Calculated properties

compound; case; functional; remark; mean θ_tilt (tail axis to surface normal) [deg]
pristine (10-10) face of GaN; ordered monolayer of the phosphonic acid C12H27O3P (R-PO(OH)2 → RPO3H* + H*, R = dodecyl, H* on a surface anion), 2.43 × 10¹⁴ molecules/cm², 2 per cell; rev-vdW-DF2; "this kind of calculation missed its lab check; such tilts were far too large; protons moved, so the layer isn't quite the equation's product"; 63.5